{"compound": "bond scission in CNH2* to give NH2* and C* on a β-Mo2N(001) slab terminated by Mo and N atoms", "method": "rev-vdW-DF2", "remark": "this method missed its lab check", "intrinsic activation energy of the surface step, from the adsorbed reactant [eV]": 0.59}
{"compound": "thermal ALD of Al3Sc on Al/Sc-terminated Al3Sc(111) from Sc(N(CH3)2)3, then Al(N(CH3)2)3, then H2", "system": "doses: 10 Pa for 2 s then 100 Pa for 10 s then 100 Pa for 10 s, with 5 s purges", "method": "a mean-field microkinetic model on r2SCAN+rVV10//rev-vdW-DF2 (worse than guessing on published processes)", "remark": "this model missed its lab check; growth from the precursor alone may be false; the model has no sink for the precursor's carbon, so any that stays limits growth; saturation is unsure, as dense layers rebuild the surface; no growth of Al3Sc, with solid ScN favoured; that may be false, as this functional puts deposition too far uphill; not yet steady; deposition starts late, within 200 more cycles", "net areal density of Al atoms added per cycle at 400 °C [atoms/nm²]": 0.00, "net areal density of Sc atoms added per cycle at 400 °C [atoms/nm²]": 0.048}
{"compound": "diamond cubic Si", "space_group": "Fd-3m", "system": "interstitial Fe next to interstitial H, charge 0, spin 3/2, about Cs symmetry, nucleus: Si with 1 H at 1.58 Å, 3 Si at 2.32 to 2.39 Å and 1 Fe at 2.39 Å, 2.39 Å from the atom with the most spin", "method": "PBEsol on HSE06 geometries", "Voronoi spin population of the atom [electrons]": 0.045}
{"compound": "amorphous HfO2 with 6.7 OH/nm²", "system": "reaction C4H4N* + H* → pyrrole at a full inhibitor layer of pyrrole (bound by pyrrole + OH* → C4H4N* + H2O; 3.3 per nm²), surface cell area 1.19 nm²", "method": "transition-state theory on r2SCAN+rVV10", "remark": "this method missed its lab check on layers' densities and losses; one patch of a glass that a learned potential made", "Arrhenius activation energy of the forward reaction at 250 °C [eV]": 0.49, "log10(A/s⁻¹) for the forward reaction at 250 °C": 12.9, "lg(k_forward/s⁻¹) at 250 °C": 8.2, "base-10 logarithm of the reverse rate coefficient in s⁻¹ at 250 °C": 11.0, "Arrhenius desorption energy E_des of the gaseous product, T = 250 °C [eV]": 0.67, "log10(A_des / s⁻¹) for the gaseous product at 250 °C": 16.8}
{"compound": "rutile tin(IV) oxide", "space_group": "#136", "system": "Ni-on-Sn substitution (NiSn), neutral charge state", "method": "r²SCAN", "minimum principal value of the onsite force-constant tensor Φ_ii of the nickel atom [eV/Å²]": 21.5, "on-site force constant of Ni along the intermediate principal axis [eV/Å²]": 24.6, "on-site spring constant k_max of nickel in the direction of greatest stiffness [eV/Å²]": 30.0}
{"compound": "amorphous Si2N2O with 1.7 NH2, 3.4 OH and 3.4 NH per nm²", "system": "band of the bend of OH bonded to Si (the highest in wavenumber of 3 such; 2 modes per cell), 1.2 nm² cell", "method": "r2SCAN+rVV10", "remark": "such values missed their lab check in r2SCAN+rVV10; one small patch, and a learned potential made the glass", "harmonic wave number of the lowest-energy mode in the band [cm^-1]": 999, "highest harmonic frequency in the band [cm^-1]": 1021, "ν̃_harm (E ⊥ surface) [cm^-1]": 1020, "harmonic wavenumber for an electric field parallel to the surface [cm^-1]": 1006}
{"compound": "N_O defect in amorphous InGaZnO4", "system": "on the oxygen site formerly bound to gallium at 1.86 Å, indium at 2.17 Å and zinc at 2.18 and 2.19 Å", "method": "HSE06", "remark": "a learned potential made the glass; not checked against measurements, and a related check on crystals missed; the RPA puts such levels lower in energy; one site in one model", "(1+/1-) charge transition level below the CBM [eV]": 0.54}
{"compound": "gaseous WHF5", "method": "PBE0-D3(BJ)", "coordination bond length W-H, central atom to ligand [angstrom]": 1.683, "coordination bond length W-F, central atom to ligand [angstrom]": 1.837, "central W atomic charge from intrinsic atomic orbitals [e]": 2.24, "atoms-in-molecules (AIM) charge of the central W atom [e]": 3.22}
{"compound": "copper", "space_group": "#225", "system": "(111) cleavage with Ru replacing Cu atoms at the fracture plane, Ru coverage 4.52 atoms nm⁻² or 1 per 4 primitive 1×1 cells, no net cell charge, cleavage through a 2.06 Å interlayer gap, Ru on the relaxed free surface after separation", "method": "r²SCAN", "QTAIM atomic charge q(Ru) [e]": -0.25, "shortest Ru-Cu interatomic distance [angstrom]": 2.527, "Ru height above the topmost host atom [angstrom]": 0.00}
{"compound": "α-aluminium oxide", "space_group": "#167", "system": "C–N complex (CO–NO), Q = +1, S = 1, ~C1", "method": "DD-PBE0 on HSE06 geometries", "remark": "the ground state is unsure", "spin population summed over all Al atoms [electrons]": 0.31, "spin population summed over all C atoms [electrons]": 1.05, "spin population summed over all N atoms [electrons]": 0.37, "spin population summed over all O atoms [electrons]": 0.27}
{"compound": "zinc monoxide", "system": "Be-on-Zn substitution (BeZn), charge state 0, defect concentration 1×10²⁰ cm⁻³, orientational average", "method": "HSE06 (partly with r2SCAN force constants) + T-matrix and Boltzmann transport", "remark": "the same calculation in r2SCAN missed its lab check", "lattice thermal conductivity reduction at 300 K [%]": 18, "added lattice thermal resistivity Δ(1/κ_L) at 300 K [m K/kW]": 4.1}
{"compound": "the gas-phase reaction SiCl3OC(CH3)(CHC(CH3)(O)) → CH3CCC(CH3)O + SiCl3OH", "method": "RPBE//PBE0-D3(BJ)", "remark": "not checked against measurements", "enthalpy change for the reaction at 298 K [kJ mol⁻¹]": 84.6}